Calculated properties

indium gallium aluminum nitride InGa$_2$Al$_2$N$_5$ [Imm2], neutral $\mathrm{In_{Al}}$ center, 30-atom simulation cell by DFT-HSE06 => average displacement of first-nearest-neighbor atoms away from the defect site 0.200 Å, max. displacement of host atoms 0.211 Å
Ta-Nb-Co-Cu compound TaNbCo$_2$Cu$_2$ [Cm], neutral $\mathrm{V_{Cu}}$ center (next to 1 Co and 5 Cu), 36-atom simulation cell by DFT-r2SCAN => average displacement of first-nearest-neighbor atoms away from the defect site -0.122 Å, max. displacement of host atoms 0.207 Å
V-Ru compound V$_{15}$Ru [Pm$\bar{3}$m], neutral $\mathrm{v_{V}}$ center (site 2 of 4), 32-atom simulation cell by DFT-r2SCAN => average displacement of first-nearest-neighbor atoms away from the defect site -0.101 Å, max. displacement of host atoms 0.102 Å
Ba-Au-Zn-Al compound Ba$_2$Au$_3$Zn$_4$Al [P$\bar{4}$m2], neutral $\mathrm{V_{Al}}$ center, 40-atom simulation cell by DFT-r2SCAN => average displacement of first-nearest-neighbor atoms away from the defect site 0.014 Å, max. displacement of host atoms 0.113 Å
barium magnesium silver silicide BaMg$_2$AgSi [I4mm], neutral $\mathrm{Si_{Ag}}$ center, 25-atom simulation cell by DFT-r2SCAN => average displacement of first-nearest-neighbor atoms away from the defect site -0.062 Å, max. displacement of host atoms 0.179 Å
Nb-Ru compound Nb$_3$Ru [P4/mmm], neutral $\mathrm{V_{Nb}}$ center (next to 4 Nb and 4 Ru), 32-atom simulation cell by DFT-r2SCAN => average displacement of first-nearest-neighbor atoms away from the defect site -0.007 Å, max. displacement of host atoms 0.061 Å
ZrPt$_2$S$_2$Te$_4$ [P3m1], neutral $\mathrm{Te_{Zr}}$ center, 36-atom simulation cell by r2SCAN+rVV10 => average displacement of first-nearest-neighbor atoms away from the defect site 0.077 Å, max. displacement of host atoms 0.247 Å
ordered Cu$_3$In$_{0.5}$Ga$_{0.5}$ [P$\bar{6}$m2], neutral $\mathrm{In_{Cu}}$ center (site 2 of 2), 24-atom simulation cell by DFT-r2SCAN => average displacement of first-nearest-neighbor atoms away from the defect site 0.082 Å, max. displacement of host atoms 0.166 Å
Co-Pd-Ni compound CoPdNi$_2$ [I$\bar{4}$m2], neutral $\mathrm{V_{Ni}}$ center (site 1 of 2), 32-atom simulation cell by DFT-r2SCAN => average displacement of first-nearest-neighbor atoms away from the defect site -0.019 Å, max. displacement of host atoms 0.063 Å
barium titanium tin oxide Ba$_3$Ti$_2$SnO$_9$ [P$\bar{3}$m1], neutral $\mathrm{V_{Ti}}$ center, 30-atom simulation cell by DFT-r2SCAN => average displacement of first-nearest-neighbor atoms away from the defect site 0.208 Å, max. displacement of host atoms 0.297 Å
cubic Laves phase ZrCo$_2$, neutral $\mathrm{V_{Zr}}$ center, 24-atom simulation cell by DFT-r2SCAN => average displacement of first-nearest-neighbor atoms away from the defect site -0.059 Å, max. displacement of host atoms 0.466 Å
barium zinc chromium oxide BaZnCr$_2$O$_8$ [R$\bar{3}$], neutral $\mathrm{Ba_{Zn}}$ center, 48-atom simulation cell by DFT-r2SCAN => average displacement of first-nearest-neighbor atoms away from the defect site 0.441 Å, max. displacement of host atoms 0.464 Å
RbH$_4$VO$_2$F$_4$ [C2/c], neutral $\mathrm{v_{F}}$ center (site 1 of 2), 24-atom simulation cell by DFT-r2SCAN => average displacement of first-nearest-neighbor atoms away from the defect site 0.045 Å, max. displacement of host atoms 1.164 Å
IrWO5 [Amm2], neutral O vacancy (next to 1 Ir and 1 W), 28-atom cell by DFT-r2SCAN => average displacement of first-nearest-neighbor atoms away from the defect site 0.379 Å, max. displacement of host atoms 0.864 Å
KNaTeBr6 [P312], neutral Br vacancy, 27-atom cell by DFT-r2SCAN => average displacement of first-nearest-neighbor atoms away from the defect site 0.126 Å, max. displacement of host atoms 0.420 Å
ordered CdS$_{0.75}$Se$_{0.25}$ [Pm], neutral $\mathrm{V_{Cd}}$ center (site 4 of 4), 32-atom simulation cell by DFT-r2SCAN => average displacement of first-nearest-neighbor atoms away from the defect site -0.110 Å, max. displacement of host atoms 0.256 Å